Computed values

YBiSSe2 (R3m, no. 160), two-dimensional structure, 2 layers by PBE+D3(BJ) (remark: doubtful) → electron affinity 4.19 eV
ScInSb4Se8Br2, sheet by DFT (r2SCAN) → electron affinity 4.22 eV
ordered InP0.5Sb0.5(11-20) (R3m, no. 160), 8.8 Å film by RPBE → electron affinity 3.55 eV
hafnium diselenide, two-dimensional structure by DFT (PBEsol) → electron affinity 5.03 eV
Bi3SbSe3Te3(010) (Cm, no. 8), 4.2 Å film by DFT (PBEsol) → electron affinity 3.56 eV
ordered Ba0.5Ca0.5Ga2P2(11-20) (P-3m1, no. 164), 7.9 Å film by DFT (r2SCAN) → electron affinity 3.08 eV
Al3As2Sb(11-20) (P3m1, no. 156), 6.2 Å film by vdW-DF2 → electron affinity 4.85 eV
monoclinic ZrO2 (P21/c), (010) surface, 13.1 Å film by DFT (PBEsol) → electron affinity 1.59 eV; vs experiment: ZrO2 (phase not stated): electron affinity = 2.5 eV
Ruddlesden-Popper barium orthoplumbate(001) (I4/mmm, no. 139), 13.4 Å film by HSE06@PBE → electron affinity 2.60 eV
ordered Hf0.5Ti0.5O2(001) (P2/c, no. 13), 10.1 Å film by DFT (PBEsol) → electron affinity 3.87 eV
InAlS3(10-10) (R-3, no. 148), 5.5 Å film by HSE06@PBE → electron affinity 4.33 eV
CsCl-type rubidium bromide(110) (Pm-3m, no. 221), 11.5 Å film by DFT (LDA) → electron affinity 1.75 eV